{"formula": "AlCNbZr", "sg": "P-6m2", "case": "neutral interstitial H, vs. pure elements, 32 atoms/cell", "xc": "PET-OMAD-S (machine-learned potential)", "defect formation enthalpy ΔHf [eV]": -0.44}
{"formula": "Ru4Ti3W", "sg": "R-3m", "case": "neutral vacancy on the Ru sublattice (next to 7 Ti and 1 W), vs. pure elements, 32 atoms/cell", "xc": "PET-MAD-S 1.6 (machine-learned potential)", "defect formation enthalpy ΔHf [eV]": 2.20}
{"formula": "CdMgO7Zn5", "sg": "R3m", "case": "neutral interstitial Cu, vs. pure elements, 42 atoms/cell", "xc": "SevenNet-l3i5 (machine-learned potential)", "defect formation enthalpy ΔHf [eV]": 2.02}
{"formula": "ordered GaSe0.625S0.375", "sg": "P3m1", "case": "neutral vacancy on the Se sublattice (site 4 of 5), vs. pure elements, 48 atoms/cell", "xc": "PET-MAD-S 1.6+D3(BJ) (machine-learned potential)", "defect formation enthalpy ΔHf [eV]": 3.12}
{"formula": "Ni5Pt7", "sg": "P2/m", "case": "neutral vacancy on the Ni sublattice (next to 6 Ni and 6 Pt), 24-atom supercell, Pt-rich conditions", "xc": "PET-OMat-S (machine-learned potential)", "defect formation enthalpy ΔHf [eV]": 1.17}
{"formula": "In3Se8Sn3", "sg": "R-3m", "case": "neutral Sn-on-Se antisite (next to 2 In and 2 Sn), vs. pure elements, 28 atoms/cell", "xc": "r²SCAN", "defect formation enthalpy ΔHf [eV]": 0.34}
{"formula": "KVS2O8", "sg": "C2/m", "case": "neutral O vacancy (site 1 of 3), 36-atom cell, from the pure elements", "xc": "r²SCAN+D3(BJ)", "remark": "doubtful: it includes the strain energy of another functional's geometry", "defect formation enthalpy ΔHf [eV]": 3.10}
{"formula": "CSi5", "sg": "P2/m", "case": "neutral Si self-interstitial, 24-atom supercell, Si-rich conditions", "xc": "PET-OMAD-S (machine-learned potential)", "defect formation enthalpy ΔHf [eV]": 1.47}
{"formula": "ordered Cd0.875Hg0.125S0.25Se0.75", "sg": "P3m1", "case": "neutral Hg-on-S antisite (next to 3 Cd and 1 Hg), vs. pure elements, 32 atoms/cell", "xc": "GGA-PBEsol", "defect formation enthalpy ΔHf [eV]": 2.92}
{"formula": "BaF12Rh2", "sg": "P-1", "case": "neutral vacancy on the F sublattice (site 5 of 6), vs. pure elements, 30 atoms/cell", "xc": "HSE06+D3(BJ)", "remark": "doubtful: it includes the strain energy of another functional's geometry", "defect formation enthalpy ΔHf [eV]": 2.26}
{"formula": "Br2ClHK4", "sg": "P2/m", "case": "neutral interstitial Cu, vs. pure elements, 32 atoms/cell", "xc": "MACE-MPA-0+D3(BJ) (machine-learned potential)", "defect formation enthalpy ΔHf [eV]": 1.94}
{"formula": "AlBInSb3", "sg": "Imm2", "case": "neutral vacancy on the Al sublattice, vs. pure elements, 30 atoms/cell", "xc": "HSE", "remark": "doubtful: it includes the strain energy of another functional's geometry", "defect formation enthalpy ΔHf [eV]": 2.15}
{"formula": "ordered TaWS0.5Se3.5", "sg": "Pm", "case": "neutral vacancy on the Se sublattice (site 7 of 7), vs. pure elements, 24 atoms/cell", "xc": "BEEF-vdW", "remark": "doubtful: it includes the strain energy of another functional's geometry", "defect formation enthalpy ΔHf [eV]": 3.01}
{"formula": "GaO2Tl", "sg": "Ima2", "case": "neutral vacancy on the Tl sublattice, vs. pure elements, 32 atoms/cell", "xc": "HSE", "remark": "doubtful: it includes the strain energy of another functional's geometry", "defect formation enthalpy ΔHf [eV]": 1.75}
{"formula": "Ga5P3As2", "sg": "Imm2", "case": "neutral P vacancy (site 2 of 2), 50-atom cell, from the pure elements", "xc": "PET-OMat-S (machine-learned potential)", "defect formation enthalpy ΔHf [eV]": 3.12}
{"formula": "Al2GeO7Si", "sg": "Cc", "case": "neutral vacancy on the O sublattice (site 3 of 7), vs. pure elements, 44 atoms/cell", "xc": "r²SCAN+rVV10", "defect formation enthalpy ΔHf [eV]": 6.83}